DFT results

At the ωB97X-D3(BJ) level, gaseous GaMe2(acac)⁻ (doublet, anion of: (acetylacetonato)dimethylgallium) shows a Ga–C interatomic distance (central atom to ligand) of 1.994 Å, a Ga–O interatomic distance (central atom to ligand) of 1.899 Å, an angle C-Ga-C of 120 °, a θ_min(C–Ga–O) of 108 °, a maximum C-Ga-O angle of 109 ° and an angle O-Ga-O of 99 °.
At the ωB97X-D3(BJ) level, gaseous Ga(tBu)2 (name: bis(tert-butyl)gallium) shows a Ga–C interatomic distance (central atom to ligand) of 2.046 Å and an angle C-Ga-C of 121 °.
According to ωB97X-D3(BJ), gaseous GaMe2Et⁻ (doublet, anion of: ethyldimethylgallium) (remark: the ion is at best metastable) has a Ga–C interatomic distance (central atom to ligand) of 2.043 Å and an angle C-Ga-C of 110 °.
According to ωB97X-D3(BJ), the gas-phase ligand exchange Ga(CH3)3 + Si2H6 → GaH(CH3)2 + CH3SiH2SiH3 has a reacting Ga-C bond length in reactant 1 of 1.97 Å, a BO_Mayer(Ga–C) of the reacting bond in reactant 1 of 1.03, a Hirshfeld atomic charge on gallium in reactant 1 of 0.52 e, a d(Si–H) of the reacting bond in the second reactant of 1.49 Å, a Mayer bond order (MBO) of the reactive Si–H bond in the second reactant of 0.95 and a q_Hirshfeld(Si) at the reaction site in reactant 2 of 0.2 e.
According to PBE0-D3(BJ), gaseous [Ga(iBu)3]2 has a distance from the central Ga to the ligand C atom of 1.975 Å, an intrinsic atomic orbital partial charge on the central gallium of 0.79 e, a Bader charge of the central Ga atom of 1.27 e and a M···M distance (M = central atom) of 3.573 Å.
At the ωB97X-D3(BJ) level, the Ga(C2H5)2(CH3)···Al(C2H5)(CH3)2 product complex formed by gas-phase ligand exchange between Ga(C2H5)3 and Al(CH3)3 (spin singlet) shows a gallium–carbon distance for the bond that the reaction cleaves of 3.67 Å, a Mayer bond order of the reaction's scissile Ga–C bond of 0.00, an aluminum–carbon distance for the bond that the reaction cleaves of 2.13 Å, a Mayer bond order of the reaction's scissile Al–C bond of 0.58, a Ga–C separation for the bond created by the reaction of 2.18 Å and a Mayer bond order of the Ga–C bond formed in the reaction of 0.57.
According to ωB97X-D3(BJ), the activated complex in the gas-phase protolytic reaction between Ga(CH3)3 and H2O2 that yields Ga(CH3)2(OOH) and CH4 (singlet pathway) has a d(Ga–C) of the breaking bond of 2.20 Å, a MBO(Ga–C) for the breaking bond of 0.58, a d(H–O) of the breaking bond of 1.22 Å, a MBO(H–O) for the breaking bond of 0.46, a r_Ga–O (forming bond) of 2.07 Å and a forming-bond Ga-O Mayer BO of 0.44.
At the PBE0-D3(BJ) level, gaseous GaMe2(O2CH) shows a distance from the central Ga to the ligand C atom of 1.941 Å, a distance from the central Ga to the ligand O atom of 2.053 Å, an intrinsic atomic orbital partial charge on the central gallium of 1.04 e and a Bader charge of the central Ga atom of 1.50 e.
According to ωB97X-D3(BJ), the gas-phase formation of GaH(CH3)2 and BH2CH3 from Ga(CH3)3 and BH3 via ligand exchange has a reacting Ga-C bond length in reactant 1 of 1.97 Å, a BO_Mayer(Ga–C) of the reacting bond in reactant 1 of 1.03, a Hirshfeld atomic charge on gallium in reactant 1 of 0.52 e, a d(B–H) of the reacting bond in the second reactant of 1.20 Å, a Mayer bond order (MBO) of the reactive B–H bond in the second reactant of 0.98 and a Hirshfeld charge on B in the second reactant of 0.18 e.
At the PBE0-D3(BJ) level, gaseous GaMe2(NEtMe) shows a distance from the central Ga to the ligand C atom of 1.956 Å, a distance from the central Ga to the ligand N atom of 1.825 Å, an intrinsic atomic orbital partial charge on the central gallium of 0.89 e and a Bader charge of the central Ga atom of 1.40 e.
At the PBE0-D3(BJ) level, gaseous GaMe3(NH3) shows a distance from the central Ga to the ligand C atom of 1.983 Å, a distance from the central Ga to the ligand N atom of 2.189 Å, an intrinsic atomic orbital partial charge on the central gallium of 0.85 e and a Bader charge of the central Ga atom of 1.37 e.
According to ωB97X-D3(BJ), gaseous GaMe2(StBu)⁺ (doublet, cation of: (tert-butanethiolato)dimethylgallium) has a Ga–C interatomic distance (central atom to ligand) of 1.936 Å, a distance between Ga and S of 2.398 Å, an angle C-Ga-C of 144 ° and a C–Ga–S angle of 108 °.
According to ωB97X-D3(BJ), the gas-phase silylation Ga(C2H5)3 + SiH4 → Ga(C2H5)2(SiH3) + C2H6 has a reacting Ga-C bond length in reactant 1 of 1.98 Å, a BO_Mayer(Ga–C) of the reacting bond in reactant 1 of 1.01, a Hirshfeld atomic charge on gallium in reactant 1 of 0.50 e, a d(H–Si) of the reacting bond in the second reactant of 1.48 Å and a Mayer bond order (MBO) of the reactive H–Si bond in the second reactant of 0.96.
According to PBE0-D3(BJ), gaseous GaMe2F has a distance from the central Ga to the ligand C atom of 1.941 Å, a distance from the central Ga to the ligand F atom of 1.770 Å, an intrinsic atomic orbital partial charge on the central gallium of 1.16 e and a Bader charge of the central Ga atom of 1.51 e.
According to ωB97X-D3(BJ), gaseous GaMe(OSiH3)⁻ (singlet, anion of: methyl(siloxo)gallium) has a distance between Ga and C of 2.075 Å, a distance between Ga and O of 1.958 Å and a C–Ga–O angle of 93 °.
At the ωB97X-D3(BJ) level, gaseous GaMe2(OiPr)⁺ (doublet, cation of: isopropoxodimethylgallium) shows a Ga–C interatomic distance (central atom to ligand) of 1.927 Å, a distance between Ga and O of 2.010 Å, an angle C-Ga-C of 152 °, a θ_min(C–Ga–O) of 103 ° and a maximum C-Ga-O angle of 104 °.
At the ωB97X-D3(BJ) level, gaseous Ga(CF3) (name: (trifluoromethyl)gallium) shows a distance between Ga and C of 2.132 Å.
At the PBE0-D3(BJ) level, gaseous GaMe2(GeH3) shows a distance from the central Ga to the ligand C atom of 1.962 Å, a distance from the central Ga to the ligand Ge atom of 2.436 Å, an intrinsic atomic orbital partial charge on the central gallium of 0.73 e and a Bader charge of the central Ga atom of 1.07 e.
According to ωB97X-D3(BJ), the product complex of the gas-phase ligand exchange Ga(C2H5)3 + AlCl3 → Ga(C2H5)2Cl + Al(C2H5)Cl2 (singlet) has a gallium–carbon distance for the bond that the reaction cleaves of 4.75 Å, a Mayer bond order of the reaction's scissile Ga–C bond of 0.00, an aluminum–chlorine distance for the bond that the reaction cleaves of 2.25 Å, a Mayer bond order of the reaction's scissile Al–Cl bond of 0.73, a Ga–Cl separation for the bond created by the reaction of 2.40 Å and a Mayer bond order of the Ga–Cl bond formed in the reaction of 0.46.
At the ωB97X-D3(BJ) level, gaseous GaMeBr (name: bromo(methyl)gallium) shows a distance between Ga and C of 1.994 Å, a distance between Ga and Br of 2.320 Å and a Br–Ga–C angle of 115 °.
According to PBE0-D3(BJ), gaseous GaMe2(NHtBu) has a distance from the central Ga to the ligand C atom of 1.956 Å, a distance from the central Ga to the ligand N atom of 1.821 Å, an intrinsic atomic orbital partial charge on the central gallium of 0.89 e and a Bader charge of the central Ga atom of 1.41 e.
According to ωB97X-D3(BJ), the gas-phase ligand exchange Ga(CH3)3 + AlCl3 → Ga(CH3)2Cl + Al(CH3)Cl2 has a reacting Ga-C bond length in reactant 1 of 1.97 Å, a BO_Mayer(Ga–C) of the reacting bond in reactant 1 of 1.03, a Hirshfeld atomic charge on gallium in reactant 1 of 0.52 e, a d(Al–Cl) of the reacting bond in the second reactant of 2.07 Å, a Mayer bond order (MBO) of the reactive Al–Cl bond in the second reactant of 1.27 and a Hirshfeld charge on Al in the second reactant of 0.54 e.
At the ωB97X-D3(BJ) level, the transition state for the gas-phase ligand-exchange reaction Ga(C2H5)3 + Si2H6 → GaH(C2H5)2 + CH3CH2SiH2SiH3 (singlet pathway) shows a d(Ga–C) of the breaking bond of 2.19 Å, a MBO(Ga–C) for the breaking bond of 0.49, a d(Si–H) of the breaking bond of 1.70 Å, a MBO(Si–H) for the breaking bond of 0.42, a r_Ga–H (forming bond) of 1.68 Å and a forming-bond Ga-H Mayer BO of 0.46.
At the ωB97X-D3(BJ) level, gaseous GaMe2(NC4H8) (name: dimethyl(pyrrolidino)gallium) shows a Ga–C interatomic distance (central atom to ligand) of 1.965 Å, a distance between Ga and N of 1.825 Å, an angle C-Ga-C of 128 ° and a C–Ga–N angle of 116 °.